Computed values

| Compound | Space group | Method | Remark | Formation energy referenced to the R3m phases of CuCNS and AgCNS [meV atom⁻¹] |
|---|---|---|---|---|
| Cu2AgC3N3S3 | Cm | LAK | doubtful: it includes the strain energy of another functional's geometry | 2.323 |